First-principles data

Q: What does MACE-MPA-0 (machine-learned potential) give for Au1 O2 Y1 in P3m1 (remark: doubtful; without LO-TO splitting)?
A: The highest phonon wavenumber at q = 0 (without LO–TO splitting) is 417 cm⁻¹.

Task: estimate the DFT-PBE result for In1 N2 Sc1 in P3m1 (remark: without LO-TO splitting).
Answer: highest phonon wavenumber at q = 0 (without LO–TO splitting) 549 cm⁻¹

Q: What does MACE-MPA-0 (machine-learned potential) give for Hf1 O7 Ti1 Y2 in Cm (remark: without LO-TO splitting)?
A: The highest phonon wavenumber at q = 0 (without LO–TO splitting) is 826 cm⁻¹.

Task: estimate the PBE+D3(BJ) result for In1 Te1 in P6₃/mmc (remark: without LO-TO splitting).
Answer: highest phonon wavenumber at q = 0 (without LO–TO splitting) 203 cm⁻¹

Q: What does rigid-ion Morse (force field) give for Ge1 O12 Sn1 Ti4 in C2 (remark: doubtful; without LO-TO splitting)?
A: The highest phonon wavenumber at q = 0 (without LO–TO splitting) is 979 cm⁻¹.

Q: What does DFT-r2SCAN give for CsCl-type ThSb (remark: without LO-TO splitting)?
A: The highest phonon wavenumber at q = 0 (without LO–TO splitting) is 111 cm⁻¹.

Q: What does MACE-MPA-0 (machine-learned potential) give for Ir1 Pt7 Si8 in Pm (remark: without LO-TO splitting)?
A: The highest phonon wavenumber at q = 0 (without LO–TO splitting) is 384 cm⁻¹.

Task: estimate the DFT-PBE result for NiAs2 in Fm-3m (remark: without LO-TO splitting).
Answer: highest phonon wavenumber at q = 0 (without LO–TO splitting) 167 cm⁻¹